{"formula": "NiO10P2Ti2", "sg": "P21/c", "xc": "r²SCAN+U", "hole mass (at 10° from a) [m_e]": 4.5, "hole mass (along b) [m_e]": 8.5, "hole mass (at 10° from the normal to the ab plane) [m_e]": 13}
{"formula": "MoPtRh", "sg": "I4mm", "xc": "r²SCAN", "volume [Å³ per atom]": 14.7}